Silver substituting for cadmium (site 2 of 3) in trigonal MgCd7S8 (space group P3m1) (1 out of 14) was studied in r²SCAN, where its lattice constant a equals 8.257 Å, its lattice constant c equals 6.761 Å, its mean distance from the doped site to its 4 nearest neighbours equals 2.518 Å and its change in volume per atom equals -0.566 %.
Within HSE06, monoclinic CsRbAu2SSe (space group Pm) is found to have a lattice constant a of 5.811 Å, a lattice constant b of 5.306 Å, a lattice constant c of 15.07 Å, a density of 5.170 g/cm³, a mean distance to the nearest neighbour of 2.727 Å and a mean distance from Au to its 4 nearest neighbours of 2.646 Å.
Aluminum substituting for germanium (next to 3 Cu and 6 Sc) in trigonal ScCuGe (space group P31m) (1 out of 9) was studied in r²SCAN, where its lattice constant a equals 6.508 Å, its lattice constant c equals 3.975 Å, its mean distance from the doped site to its 9 nearest neighbours equals 2.696 Å and its change in volume per atom equals 0.618 %.
Within r²SCAN, tellurium substituting for phosphorus (site 10 of 10) in triclinic SrSi7P10 (space group P1) (Te doping level: 2.5%) is found to have a lattice constant a of 6.185 Å, a lattice constant b of 8.129 Å, a lattice constant c of 8.212 Å, a mean distance from the doped site to its 3 nearest neighbours of 2.592 Å and a change in volume per atom of 0.694 %.